Relaxed structures from a DFT study of Si on Al's site at the Al core of the 30° Shockley partial in AlAs (F-43m)

They can include metastable forms and reference structures, such as a clean host or a free molecule. Learned potentials proposed many of the starting structures, and made any amorphous part.

The defect in the dipole's cell (Al287As288Si, charge +1), relaxed in r2SCAN:
576
Lattice="21.4726 -19.6914 0.9582 20.3661 19.6914 -0.876 0 0 16.0645" pbc="T T T"
As 12.514 9.42 -0.381
Al 14.849 10.235 -0.257
Al 28.772 10.226 -0.317
As 17.217 6.142 -0.209
As 24.184 6.133 -0.181
Al 19.541 6.952 -0.177
Al 26.492 6.957 -0.237
As 19.514 9.409 -0.19
As 26.464 9.408 -0.238
Al 21.834 10.223 -0.185
As 14.873 12.704 -0.23
Al 17.21 13.51 -0.152
Al 24.15 13.497 -0.178
As 21.836 12.682 -0.148
As 17.271 15.972 -0.054
As 24.173 15.956 -0.102
Al 15.238 0.416 0.036
Al 19.606 16.807 -0.039
As 12.994 -0.462 0.124
Al 26.901 -2.87 0.225
Al 13.016 -2.925 0.279
As 31.701 -3.604 0.351
Al 10.745 -6.311 0.463
Al 31.677 -6.1 0.467
As 10.78 -3.899 0.469
As 8.404 -7.022 0.591
Al 6.104 -2.901 0.709
Al 34.055 -2.858 0.802
As 6.152 -0.428 0.847
Si 32.256 0.69 0.832
Al 3.914 0.445 0.955
As 41.249 -0.418 1.074
As 34.322 -0.393 1.25
Al 38.944 0.416 1.154
As 4.238 2.887 1.207
Al 6.599 3.686 1.271
Al 34.594 3.742 1.445
As 6.656 6.147 1.371
As 34.583 6.187 1.503
As 32.282 2.95 1.594
Al 9.001 6.934 1.551
Al 11.348 10.263 1.605
As 11.44 2.819 1.661
As 13.707 6.14 1.704
Al 29.945 7.019 1.677
As 29.938 9.459 1.685
As 9.597 -0.615 1.755
Al 13.763 3.68 1.78
Al 27.698 3.699 1.798
As 20.707 6.134 1.839
As 27.655 6.154 1.765
Al 23.023 6.949 1.829
Al 16.038 6.956 1.785
As 16.022 9.417 1.761
As 22.992 9.406 1.82
Al 18.351 10.227 1.816
Al 25.307 10.219 1.782
As 25.299 12.675 1.814
As 30.319 -0.335 1.881
As 18.458 2.862 1.888
As 25.406 2.862 1.886
Al 20.775 3.678 1.901
As 18.368 12.687 1.853
Al 20.69 13.508 1.87
Al 23.062 16.803 1.933
As 23.235 -0.425 2.04
Al 18.613 0.41 2.049
Al 25.526 0.408 2.015
As 20.743 15.968 1.956
As 16.309 -0.415 2.097
Al 11.787 0.404 2.051
As 18.755 -16.814 2.214
Al 21.077 -15.984 2.172
As 21.145 -13.523 2.247
Al 21.139 -6.15 2.248
As 21.079 -3.693 2.178
Al 16.441 -2.871 2.207
Al 23.394 -2.878 2.182
Al 16.531 -12.693 2.305
Al 23.471 -12.702 2.254
As 16.53 -10.239 2.33
As 23.499 -10.238 2.28
Al 18.846 -9.423 2.284
Al 25.828 -9.419 2.323
As 18.823 -6.966 2.266
As 25.832 -6.951 2.293
Al 14.183 -6.165 2.35
As 14.142 -3.707 2.306
As 28.144 -3.642 2.263
Al 30.487 -2.804 2.298
Al 28.164 -6.121 2.362
Al 9.565 -3.017 2.395
As 30.497 -10.277 2.465
Al 11.895 -9.449 2.468
As 11.882 -7.003 2.497
As 32.84 -6.946 2.51
Al 7.241 -6.209 2.61
Al 35.179 -6.148 2.727
As 7.255 -3.757 2.667
Al 7.499 0.414 2.736
As 35.222 -3.674 2.827
Al 37.581 -2.877 2.915
As 2.844 -0.424 2.97
Al 0.556 0.422 3.026
As 37.73 -0.412 3.134
Al 35.438 0.465 3.313
As 7.818 2.824 3.265
As 35.659 2.913 3.464
Al 33.436 6.979 3.54
Al 10.189 3.592 3.603
As 10.182 6.076 3.588
As 31.125 6.174 3.633
As 12.513 9.418 3.637
Al 31.117 3.721 3.66
Al 12.511 6.94 3.69
Al 28.776 10.253 3.702
As 14.943 2.858 3.827
As 28.846 2.888 3.806
As 17.211 6.136 3.808
As 24.188 6.138 3.837
Al 19.537 6.951 3.841
Al 26.497 6.957 3.784
As 19.514 9.411 3.828
As 26.471 9.414 3.78
Al 14.848 10.235 3.756
Al 21.836 10.228 3.833
As 14.87 12.702 3.781
Al 24.163 13.51 3.838
Al 29.054 0.453 3.901
As 21.95 2.858 3.918
Al 17.275 3.677 3.878
Al 24.256 3.683 3.894
As 21.845 12.69 3.869
Al 17.205 13.51 3.86
As 24.216 15.975 3.914
As 26.752 -0.409 3.998
Al 22.089 0.404 4.039
As 17.262 15.971 3.951
Al 19.593 16.803 3.973
As 19.793 -0.42 4.054
Al 15.085 0.41 4.072
As 22.224 -16.809 4.171
Al 17.614 -15.978 4.239
Al 24.555 -15.981 4.179
As 17.608 -3.698 4.211
As 24.59 -3.687 4.205
Al 19.914 -2.875 4.178
Al 26.914 -2.859 4.237
As 12.748 -0.428 4.188
As 17.67 -13.518 4.303
As 24.628 -13.521 4.264
Al 19.988 -12.699 4.263
Al 26.962 -12.708 4.327
As 20.006 -10.239 4.289
As 26.997 -10.242 4.343
Al 22.327 -9.422 4.284
As 15.354 -6.981 4.341
As 22.314 -6.962 4.263
Al 17.663 -6.155 4.276
Al 24.639 -6.148 4.286
Al 12.959 -2.882 4.299
As 13.068 -10.27 4.438
Al 15.374 -9.435 4.351
Al 29.331 -9.425 4.447
As 29.346 -6.946 4.395
As 31.704 -3.594 4.386
Al 10.69 -6.147 4.488
Al 31.674 -6.086 4.485
As 10.646 -3.657 4.499
As 8.395 -6.989 4.609
Al 6.174 -2.901 4.722
Al 34.056 -2.818 4.847
As 6.43 -0.434 4.816
Al 4.087 0.413 4.946
As 41.218 -0.425 5.08
Al 38.931 0.418 5.144
As 4.264 2.87 5.214
As 34.216 -0.377 5.261
Al 6.613 3.676 5.27
As 6.663 6.141 5.375
Al 34.546 3.762 5.509
As 34.588 6.206 5.541
Al 9.004 6.936 5.56
Al 11.347 10.267 5.62
As 11.397 2.789 5.702
As 32.244 3.013 5.657
As 13.695 6.122 5.725
Al 29.961 6.99 5.661
As 29.943 9.438 5.679
Al 13.74 3.656 5.806
Al 27.719 3.685 5.847
As 27.665 6.142 5.78
Al 16.029 6.949 5.801
Al 23.024 6.948 5.845
As 16.016 9.413 5.777
As 22.991 9.404 5.836
Al 18.347 10.228 5.832
Al 25.305 10.215 5.797
As 25.294 12.669 5.834
As 30.092 -0.431 5.927
As 18.462 2.862 5.9
As 25.421 2.858 5.904
Al 20.778 3.678 5.913
As 20.708 6.134 5.854
As 18.362 12.691 5.868
Al 20.687 13.511 5.883
Al 23.061 16.81 5.937
Al 18.621 0.409 6.035
Al 25.574 0.404 6.012
As 20.739 15.973 5.967
As 16.325 -0.422 6.051
As 23.266 -0.42 6.052
As 18.749 -16.814 6.227
Al 21.068 -15.982 6.187
As 21.085 -3.69 6.198
Al 16.44 -2.877 6.206
Al 23.402 -2.875 6.196
As 21.14 -13.523 6.262
Al 16.532 -12.684 6.329
Al 23.463 -12.7 6.271
As 23.491 -10.241 6.296
Al 18.849 -9.418 6.304
Al 25.819 -9.43 6.341
As 18.826 -6.961 6.288
As 25.814 -6.969 6.309
Al 14.186 -6.173 6.348
Al 21.143 -6.147 6.266
As 14.142 -3.716 6.283
As 28.102 -3.69 6.283
Al 30.422 -2.835 6.319
Al 11.658 0.39 6.27
Al 32.219 0.665 6.332
As 16.534 -10.231 6.354
Al 11.896 -9.459 6.443
As 11.884 -7.013 6.439
Al 28.142 -6.149 6.38
As 30.497 -10.276 6.477
As 32.84 -6.943 6.526
Al 7.236 -6.22 6.642
Al 9.538 -3.013 6.633
Al 35.183 -6.158 6.743
As 7.233 -3.773 6.722
As 35.24 -3.696 6.836
Al 37.594 -2.885 6.931
As 2.854 -0.413 6.921
Al 0.551 0.42 7.007
Al 7.367 0.439 6.956
As 37.811 -0.431 7.145
As 9.54 -0.606 7.254
Al 35.516 0.375 7.257
As 7.78 2.859 7.3
As 35.665 2.854 7.468
Al 10.166 3.61 7.633
As 10.174 6.089 7.605
Al 33.428 7.025 7.56
Al 31.143 3.829 7.695
As 31.106 6.26 7.676
Al 12.508 6.944 7.706
As 12.513 9.421 7.652
Al 28.778 10.216 7.712
As 14.966 2.859 7.84
As 28.891 2.86 7.837
As 17.216 6.143 7.822
Al 26.5 6.951 7.795
As 19.513 9.41 7.841
As 26.467 9.404 7.793
Al 14.848 10.236 7.776
Al 21.834 10.224 7.848
As 14.87 12.704 7.804
As 21.944 2.855 7.932
Al 17.286 3.688 7.889
Al 24.252 3.673 7.907
As 24.19 6.13 7.851
Al 19.541 6.953 7.855
As 21.834 12.683 7.883
Al 17.205 13.514 7.881
Al 24.149 13.498 7.853
As 24.171 15.957 7.93
Al 22.082 0.4 8.046
Al 28.995 0.384 7.973
As 17.264 15.976 7.979
Al 19.6 16.809 7.995
As 19.77 -0.414 8.07
As 26.697 -0.423 8.054
Al 15.238 0.416 8.068
As 22.224 -16.812 8.181
Al 24.558 -15.985 8.185
As 17.594 -3.687 8.228
As 24.58 -3.697 8.225
Al 19.905 -2.869 8.192
As 12.994 -0.462 8.156
Al 17.601 -15.992 8.253
As 17.672 -13.529 8.319
As 24.629 -13.525 8.272
Al 19.987 -12.704 8.28
Al 26.966 -12.719 8.338
As 20.005 -10.244 8.306
Al 22.325 -9.427 8.303
As 22.311 -6.968 8.281
Al 24.634 -6.154 8.304
Al 17.656 -6.145 8.293
Al 13.016 -2.926 8.31
Al 26.9 -2.87 8.258
As 26.998 -10.25 8.358
Al 15.369 -9.416 8.369
As 15.343 -6.961 8.36
As 29.345 -6.951 8.41
As 31.705 -3.59 8.393
As 13.053 -10.217 8.459
Al 29.332 -9.43 8.464
Al 10.746 -6.313 8.495
Al 31.673 -6.082 8.5
As 10.78 -3.901 8.5
As 8.406 -7.029 8.621
Al 6.103 -2.901 8.741
Al 34.079 -2.852 8.848
As 6.148 -0.428 8.878
Al 32.276 0.667 8.918
Al 3.91 0.444 8.986
As 41.246 -0.417 9.108
Al 38.937 0.412 9.186
As 4.237 2.886 9.238
As 34.407 -0.444 9.295
Al 6.597 3.686 9.302
As 6.654 6.146 9.403
Al 34.565 3.761 9.49
As 34.596 6.206 9.538
Al 9 6.933 9.583
Al 11.345 10.264 9.637
As 11.439 2.819 9.693
As 32.28 2.997 9.675
As 13.706 6.14 9.736
Al 29.953 7.011 9.707
As 29.941 9.454 9.717
As 9.596 -0.616 9.786
Al 13.763 3.68 9.812
Al 27.713 3.688 9.828
As 27.661 6.146 9.798
Al 16.038 6.956 9.817
As 16.022 9.416 9.793
Al 18.351 10.228 9.848
Al 25.308 10.218 9.811
As 25.3 12.674 9.844
As 18.459 2.862 9.919
As 25.415 2.858 9.918
Al 20.777 3.677 9.931
As 20.708 6.134 9.87
Al 23.025 6.948 9.858
As 22.993 9.405 9.851
As 18.366 12.688 9.884
Al 20.689 13.508 9.902
As 30.272 -0.366 9.976
Al 25.537 0.402 10.043
As 20.742 15.969 9.987
Al 23.061 16.803 9.965
As 16.311 -0.414 10.129
As 23.241 -0.425 10.072
Al 11.786 0.404 10.083
Al 18.616 0.41 10.079
As 18.749 -16.817 10.244
Al 21.07 -15.987 10.203
As 21.079 -3.693 10.209
Al 16.442 -2.871 10.239
Al 23.394 -2.878 10.211
As 21.143 -13.526 10.279
Al 16.536 -12.683 10.337
Al 23.467 -12.706 10.286
As 23.494 -10.244 10.312
Al 18.849 -9.418 10.316
As 18.824 -6.962 10.298
As 25.821 -6.964 10.325
Al 21.14 -6.149 10.28
As 14.143 -3.706 10.338
As 28.122 -3.671 10.295
Al 30.446 -2.798 10.326
As 16.535 -10.23 10.363
Al 25.823 -9.428 10.355
Al 14.184 -6.165 10.382
Al 28.15 -6.137 10.392
Al 9.565 -3.018 10.426
As 30.496 -10.279 10.497
Al 11.895 -9.448 10.499
As 11.883 -7.002 10.529
As 32.837 -6.945 10.542
Al 7.243 -6.212 10.639
As 7.255 -3.759 10.697
Al 35.178 -6.159 10.769
Al 7.497 0.414 10.767
As 35.224 -3.693 10.875
Al 37.576 -2.877 10.954
As 2.843 -0.424 11.002
Al 0.554 0.421 11.06
As 37.753 -0.415 11.191
Al 35.455 0.448 11.328
As 7.818 2.824 11.296
As 35.661 2.903 11.491
Al 10.188 3.591 11.635
As 10.181 6.075 11.62
Al 33.434 6.985 11.568
Al 31.118 3.747 11.686
As 31.118 6.195 11.689
Al 12.511 6.939 11.722
As 12.513 9.416 11.668
Al 28.776 10.252 11.731
As 28.85 2.884 11.847
As 17.211 6.135 11.84
Al 26.498 6.957 11.81
As 26.471 9.414 11.81
Al 14.849 10.229 11.792
As 14.874 12.695 11.819
Al 29.029 0.44 11.925
As 14.943 2.857 11.859
As 21.949 2.858 11.948
Al 17.275 3.677 11.909
Al 24.256 3.681 11.92
As 24.189 6.137 11.867
Al 19.538 6.95 11.872
As 19.515 9.41 11.858
Al 21.837 10.227 11.863
As 21.846 12.689 11.899
Al 17.207 13.505 11.894
Al 24.164 13.51 11.868
As 24.217 15.975 11.945
As 17.266 15.966 11.984
Al 19.597 16.8 12.008
As 19.794 -0.42 12.086
As 26.733 -0.415 12.05
Al 15.086 0.409 12.103
Al 22.09 0.404 12.068
As 22.223 -16.81 12.201
Al 24.554 -15.982 12.21
As 17.609 -3.697 12.244
As 24.581 -3.693 12.239
Al 19.915 -2.875 12.21
As 12.748 -0.428 12.219
Al 17.611 -15.982 12.271
As 17.672 -13.52 12.334
As 24.627 -13.523 12.296
Al 19.988 -12.701 12.295
As 20.005 -10.24 12.322
Al 22.326 -9.424 12.317
As 22.311 -6.965 12.295
Al 17.664 -6.153 12.309
Al 24.635 -6.152 12.317
Al 12.959 -2.882 12.331
Al 26.903 -2.867 12.263
Al 26.961 -12.71 12.359
As 26.995 -10.244 12.376
Al 15.375 -9.431 12.383
As 15.355 -6.978 12.373
As 29.342 -6.951 12.426
As 31.689 -3.597 12.412
As 13.069 -10.263 12.473
Al 29.33 -9.429 12.479
Al 10.69 -6.146 12.52
Al 31.67 -6.087 12.516
As 10.646 -3.656 12.531
As 8.395 -6.989 12.64
Al 6.175 -2.902 12.752
As 6.431 -0.434 12.847
Al 34.04 -2.829 12.877
Al 4.089 0.413 12.977
As 41.229 -0.428 13.123
Al 38.946 0.416 13.185
As 4.265 2.87 13.246
As 34.201 -0.375 13.308
Al 6.614 3.676 13.302
As 6.663 6.141 13.408
Al 34.559 3.762 13.529
As 34.588 6.205 13.569
Al 9.005 6.935 13.592
As 11.397 2.789 13.734
As 32.247 3.021 13.705
Al 29.951 7.008 13.698
As 29.939 9.452 13.719
Al 11.348 10.263 13.651
Al 13.741 3.655 13.838
As 13.695 6.121 13.757
As 27.658 6.151 13.814
Al 16.031 6.946 13.834
As 16.019 9.409 13.811
Al 25.305 10.216 13.827
As 18.461 2.862 13.932
As 25.412 2.86 13.937
Al 20.776 3.678 13.943
Al 27.705 3.695 13.862
As 20.707 6.134 13.885
Al 23.023 6.949 13.875
As 22.991 9.404 13.867
Al 18.349 10.225 13.864
As 18.366 12.687 13.9
As 25.294 12.67 13.865
Al 20.691 13.508 13.916
As 30.085 -0.429 13.981
Al 25.556 0.405 14.046
As 20.744 15.97 13.999
Al 23.065 16.809 13.97
As 16.324 -0.422 14.083
As 23.254 -0.422 14.09
Al 18.62 0.409 14.066
Al 21.075 -15.982 14.219
As 21.082 -3.691 14.232
Al 16.439 -2.877 14.239
Al 23.398 -2.876 14.229
As 18.758 -16.815 14.257
As 21.142 -13.523 14.295
Al 23.464 -12.7 14.303
As 23.491 -10.241 14.329
Al 18.849 -9.419 14.335
As 18.825 -6.962 14.32
As 25.813 -6.969 14.342
Al 21.142 -6.148 14.299
As 14.142 -3.715 14.315
As 28.095 -3.691 14.313
Al 30.415 -2.844 14.347
Al 11.658 0.39 14.302
Al 32.198 0.675 14.339
Al 16.534 -12.685 14.357
As 16.534 -10.231 14.386
Al 25.82 -9.43 14.373
Al 14.187 -6.171 14.38
Al 28.141 -6.152 14.409
As 30.498 -10.277 14.51
Al 11.895 -9.455 14.476
As 11.884 -7.01 14.473
As 32.842 -6.947 14.554
Al 7.236 -6.218 14.673
Al 9.538 -3.013 14.665
Al 35.184 -6.159 14.776
As 7.233 -3.772 14.754
As 35.238 -3.689 14.867
Al 37.599 -2.896 14.962
As 2.862 -0.415 14.956
Al 0.562 0.42 15.043
Al 7.368 0.439 14.988
As 37.81 -0.44 15.188
As 9.541 -0.606 15.287
Al 35.529 0.387 15.272
As 7.781 2.859 15.333
As 35.686 2.858 15.487
As 10.174 6.089 15.638
Al 33.431 7.025 15.587
Al 10.166 3.61 15.665
Al 31.113 3.85 15.703
As 31.104 6.272 15.714
Al 12.509 6.943 15.738
As 14.966 2.859 15.873
As 28.871 2.88 15.865
Al 17.286 3.687 15.922
Al 24.244 3.678 15.938
Al 28.959 0.411 15.983
As 21.939 2.856 15.965
As 19.763 -0.415 16.103
As 26.683 -0.422 16.092
Al 22.072 0.401 16.081
As 22.229 -16.811 16.214
Al 24.562 -15.984 16.218
Al 19.904 -2.87 16.225
Al 17.624 -15.986 16.281
As 17.673 -13.526 16.35
As 24.631 -13.524 16.305
Al 19.99 -12.702 16.312
As 20.006 -10.243 16.339
Al 22.327 -9.425 16.336
As 22.313 -6.966 16.314
Al 24.636 -6.153 16.337
Al 17.655 -6.146 16.326
As 17.593 -3.688 16.261
As 24.581 -3.695 16.259
Al 26.967 -12.718 16.37
As 26.998 -10.248 16.39
Al 15.369 -9.417 16.4
As 15.342 -6.963 16.392
As 29.345 -6.95 16.442
As 13.053 -10.218 16.491
Al 29.332 -9.431 16.496
